DFT results

| Compound | Symmetry | System | Method | Remark | Result |
|---|---|---|---|---|---|
| (101)-oriented TiRu3Al2 surface | No. 123 | slab thickness = 11.4 Å | DFT-HSE06 | - | electronic DOS in a window of about ±0.2 eV centered on the Fermi energy 0.382 states/eV per atom |
| (0001)-oriented Pt2In3 surface | No. 164 | slab thickness = 16.6 Å | v2-sregTM | - | electronic DOS in a window of about ±0.2 eV centered on the Fermi energy 0.256 states/eV per atom |
| CuHfP2 | P4/nmm | (101) surface, 9.9 Å film | HSEsol | - | electronic DOS in a window of about ±0.2 eV centered on the Fermi energy 0.332 states/eV per atom |
| RhPtNiAl3 | No. 99 | - | DFT-PBEsol | - | electronic DOS in a window of about ±0.2 eV centered on the Fermi energy 0.369 states/eV per atom |
| Zr6CO2 | P-31m | (10-10) surface, 4.9 Å film | DFT-HSE06 | - | electronic DOS in a window of about ±0.2 eV centered on the Fermi energy 0.668 states/eV per atom |
| Ce2Ru2Al | Cmce | (110) surface, 10.1 Å film | DFT-HSE06 | doubtful: the cells may differ in a second way, such as a distortion that only some of them made, so their differences needn't come from the stated change | electronic DOS in a window of about ±0.2 eV centered on the Fermi energy 0.632 states/eV per atom |
| (110)-oriented Y5Ir4Ni surface | No. 123 | slab thickness = 7.1 Å | DFT-r2SCAN | - | electronic DOS in a window of about ±0.2 eV centered on the Fermi energy 0.549 states/eV per atom |
| (100)-oriented V5Cr4 surface | No. 139 | slab thickness = 8.7 Å | DFT-HSE06 | - | electronic DOS in a window of about ±0.2 eV centered on the Fermi energy 0.678 states/eV per atom |
| (10-10)-oriented Nb2CoNi3 surface | No. 194 | slab thickness = 4.1 Å | DFT-PBEsol | - | electronic DOS in a window of about ±0.2 eV centered on the Fermi energy 1.523 states/eV per atom; maximum local spin moment 0.000 Bohr magnetons |
| Sc2PdSi2 | - | (100)-oriented film, ~13 Å thick, indexed on the ordered crystal's axes, outermost Sc replaced by Zr | HISS | - | electronic DOS in a window of about ±0.2 eV centered on the Fermi energy 0.327 states/eV per atom |
| (100)-oriented PdAu4In surface | No. 12 | slab thickness = 4.3 Å | DFT-r2SCAN | doubtful | electronic DOS in a window of about ±0.2 eV centered on the Fermi energy 0.322 states/eV per atom |
| V4Pt | No. 166 | - | DFT-r2SCAN | - | electronic DOS in a window of about ±0.2 eV centered on the Fermi energy 0.951 states/eV per atom |
| Hf2PdCu | P4/mmm | - | rev-vdW-DF2 | - | electronic DOS in a window of about ±0.2 eV centered on the Fermi energy 0.907 states/eV per atom; mean Fermi speed 3.319 10⁵ m/s |
| HfNb2CN2 | I4mm | (110) surface, 4.4 Å film | DFT-r2SCAN | - | electronic DOS in a window of about ±0.2 eV centered on the Fermi energy 0.469 states/eV per atom |
| (101)-oriented Nb2Si surface | No. 140 | slab thickness = 7.8 Å | DFT-r2SCAN | - | electronic DOS in a window of about ±0.2 eV centered on the Fermi energy 0.802 states/eV per atom |
| (11-20)-oriented Sc2Pd3Sn2 surface | No. 160 | slab thickness = 6.8 Å | DFT-HSE06 | - | electronic DOS in a window of about ±0.2 eV centered on the Fermi energy 0.390 states/eV per atom |